DFT results

We ran r²SCAN+rVV10 on the band of the antisymmetric Ga-C stretch of CH3 bonded to Ga (one mode per cell) at the reacting site after the step O-SiMe3* + GaMe3 → O-GaMe2* + SiMe4 (earlier: SiMe3(NMe2) binds at O-H and loses NMe2 as HNMe2) on α-cristobalite SiO2(101) with 4.9 single silanols per nm² (1.6 nm² cell) (remark: such values missed their lab check in r2SCAN+rVV10; the product may have lower forms) and found that its vibrational frequency in the harmonic approximation is 612 1/cm and its harmonic vibrational frequency upon H-to-D isotopic substitution is 564 1/cm.

We ran optB88-vdW//rev-vdW-DF2 on the elementary step *CHC → *C2 + *H over Sc/Si-terminated ScSi(010) (lattice parameters ordered c < a < b) (remark: not checked against measurements) and found that its reaction energy E_rxn, non-interacting separate adsorbates is -0.19 eV.

We ran r2SCAN meta-GGA on the O-S pair (both atoms off-center substitutionals on Ir sites) in Ir (iridium) (Fm-3m, #225) (108-site supercell, 2.82 Å apart, on lattice sites 2.72 Å apart, sharing no host neighbours, O beside 3 Ir, S beside 4 Ir) (remark: this method missed its lab check on indium's pairs in Cu and Ag; may include binding to the vacancies beside the guests) and found that its binding energy Eb (positive values indicate an attractive interaction) is 0.960 eV.

When the Cl-Si pair (Cl_O–Si_Al) in α-aluminum(III) oxide (R-3c, #167) (charge +1, spin 1/2, about C1 symmetry, nucleus: O with 1 Si at 1.73 Å and 3 Al at 1.87 to 2.18 Å, 1.73 Å from the atom with the most spin) is calculated with HSE06 hybrid DFT (remark: this charge is never the stable one), the local p-channel spin population (PAW-sphere projection) is 0.030 electrons.